Computed values

compound  space group  case  method  V/N [Å³/atom]
rhombohedral InAl$_{4}$P$_{4}$Sb  R3m  (0001) in-plane biaxial strain of +2%  r2SCAN-L  23.7
tetragonal Ti$_{2}$InGa  P4/mmm  -  DFT-PBEsol  16.8